Simulation summary

rev-vdW-DF2//r²SCAN+rVV10 gives the reaction Ga-O-H* + Zr(NMe2)4 → Ga-O-Zr(NMe2)3* + HNMe2 (next cycle's ligand exchange; following O-H* + GaMe3 → O-GaMe2* + CH4 and then O-GaMe2* + H2O → O-GaMe(OH)* + CH4 and then O-GaMe(OH)* + H2O → O-Ga(OH)2* + CH4; the grafted Ga is bonded to one O and one OH of the surface) on α-cristobalite SiO₂(101) with a single-silanol density of 4.9 nm⁻² (lateral cell size 1.63 nm²) (remark: not checked against measurements; includes a rearrangement of the surface; the starting surface has a lower form) an energy change on reactant adsorption (adsorbed minus separated) of -2.22 eV.

r²SCAN predicts that a N vacancy complexed with Zn on the Al site (V_N–Zn_Al) in wurtzite AlN (P6₃mc, hexagonal) (net magnetization 1 μB (q = -1), 0 μB (q = -2)) (remark: a lower electronic state was found; one charge would lose its carrier to a band; such barriers missed their lab check, and real ones can be far lower) has a classical barrier for electron capture at charge state -1 (configuration-coordinate diagram) of 0.20 eV and an electron capture barrier from Marcus theory (initial charge state -1) of 0.20 eV.

r²SCAN predicts that a N_3≡Mg configuration, Mg substituting for the dangling-bond Ga, near the interface of Si₃N₄ on the polar GaN faces (Ga-face GaN(0001)/Si₃N₄, interface no. 1, 0.6 Å on the GaN side) (remark: one site in one model; shallow levels aren't counted) has a thermodynamically stable charge state for all Fermi levels in the GaN gap of 0.00 e.

r²SCAN with semicore states gives an O atom (bonded to 2 In and 2 Ga at 1.94 to 2.38 Å) in amorphous In-Ga mixed oxide with a molar In-to-Ga ratio of 2:1 (quenched structure 6, no defects) (remark: such values missed their lab check; a learned potential made the glass) a ¹⁷O quadrupole coupling C_Q (eQV_zz/h) of 3.40 MHz.

r²SCAN on HSE06 geometries gives Hg on the Ge site (Hg_Ge) in rutile GeO₂ (P4₂/mnm, tetragonal) (charge +1, spin 1/2, about D2h symmetry, nucleus: O with 2 Ge at 1.87 to 1.94 Å and 1 Hg at 2.00 Å, 2.0 Å from the atom with the most spin, mean of 4 alike) (remark: in a test radical the isotropic part was over 25% off the all-electron value) a Fermi contact hyperfine coupling a_iso of ¹⁷O of -16.2 MHz and a uniaxial hyperfine constant b of the oxygen-17 nucleus (A∥ = a + 2b) of -8.74 MHz.

r²SCAN gives wurtzite ZnO with Na on 8.33% of the cation sites and Y on 8.33% of the cation sites (stress-free, one quasi-random Zn40Na4Y4O48 cell, lowest unconstrained path found for polarization reversal in 48 formula units) (remark: not checked against measurements) a polarisation switching barrier of 42.5 meV per formula unit.

r²SCAN+rVV10 predicts that monoclinic (P21/c) HfO2 with Ca on 3.12% of the cation sites and W on 3.12% of the cation sites (stress-free, one quasi-random Hf30CaWO64 cell) has a ⟨Z*⟩ of Ca of 2.54 e, a ⟨Z*⟩ of Hf of 5.15 e, a ⟨Z*⟩ of W of 6.68 e and a ⟨Z*⟩ of O of -2.56 e.

LAK on r²SCAN geometries predicts that Na-doped ZnTe (F-43m, 2.8×10²⁰ cm⁻³, 1.56% of Zn sites substituted) (non-SOC calculation, ordered array of charge-neutral dopants, undoped r2SCAN+rVV10 cell parameters) (remark: not checked against measurements) has an EV − EF of 0.094 eV and an E_CBM − EF of 2.207 eV.

RPBE+D4 predicts that volume diffusion of manganese in copper (remark: the same calculation in r2SCAN missed its lab check) has a Mn_Cu–V_Cu pair migration barrier of 0.77 eV.

PBEsol on r²SCAN geometries gives sp²-bonded a-BN with one extra Ir atom (q = 0, average of the lowest-energy sites of the cells) (remark: not checked against measurements; the glass is a bond-switching model; the guest binds to a flaw of the glass in some cells; the glass settled further in some cells) a solution energy relative to bulk Ir of 2.42 eV and a solution energy (atomic Ir reference) of -5.95 eV.

harmonic transition-state theory on rev-vdW-DF2 gives cyclo[C(CH₂O)CHCHCHCH]* → cyclo[C(CH₂)CHCHCHCH]* + O* on Rh(100) (remark: this method missed its lab check on barriers) a log10 of the forward rate constant in s⁻¹ at 200 °C of 3.8, a log10 of the forward rate constant in s⁻¹ at 300 °C of 5.5, a log10 of the forward rate constant in s⁻¹ at 400 °C of 6.7 and a log10(k_rev/s⁻¹) at 300 °C, per site at unit coverages of 1.4.

LAK on r²SCAN geometries predicts that an O atom (bonded to 1 In and 3 Zn at 1.93 to 2.12 Å) in amorphous In-Ga-Zn-O (In:Ga:Zn = 1:3:6) (quenched structure 7, no defects) (remark: such values missed their lab check; a learned potential made the glass) has a ¹⁷O quadrupole coupling C_Q (eQV_zz/h) of 0.82 MHz.

r²SCAN ΔSCF predicts that Al on Ga's site next to Mg on Ga's site in beta-Ga2O3 (C2/m) (charge -1, on the Ga site with 6 O at 1.94 to 2.08 Å, atom: Al with 6 O at 1.83 to 2.04 Å, part of the defect) (remark: such values missed their lab check, which had only other elements) has an Al 2p core-level shift with respect to Al_Ga in the 0 charge state of -0.52 eV, an initial-state term of ΔEB(Al 2p) (reference: Al on the Ga site, defect charge 0) of -0.53 eV and a final-state screening term in ΔEB(Al 2p) relative to Al_Ga(q = 0) of 0.01 eV.

rev-vdW-DF2 gives the band of the twist of SiH2 bonded to three Ir (one mode per cell) at the reacting site before the step SiH3* → SiH2* + H* (earlier: SiH4 dissociates at its bond to H) on adsorbate-free Ir(111) (A_cell = 1.0 nm²) (remark: not checked against measurements; one H had left the Si atom beforehand, which the equation doesn't show) an infrared intensity per cell for polarization perpendicular to the surface of 1.3 km/mol.

r²SCAN gives a (100)-oriented surface of AlTi (P4/mmm, tetragonal) (L1₀, 15.9 Å slab relaxed in a 1×1 surface cell, cleaved between planes 1.99 Å apart, mixed Ti/Al termination on both faces, Ti atom 1.94 Å below the outermost atom) (remark: r2SCAN probably overstates the clean faces' magnetism) an outward relaxation relative to the bulk-terminated position of 0.03 angstrom, a displacement parallel to the surface from the ideal bulk site of 0.00 angstrom, a q_Bader of 0.76 e, a minimum Ti-Ti distance of 2.763 angstrom and a magnetic moment on the atom of 0.39 μ_B.

DD-RSH-CAM gives Pt on the Mg site (Pt_Mg) in ZnMgSe₂ (P4̄m2, tetragonal) (ordered alloy) a minimum Pt–Se interatomic distance in charge state -1 of 2.42 angstrom, a displacement of Pt from the lattice site in charge state -1 of 0.79 angstrom, a minimum Pt–Se interatomic distance in charge state -2 of 2.39 angstrom and a displacement of Pt from the lattice site in charge state -2 of 1.05 angstrom.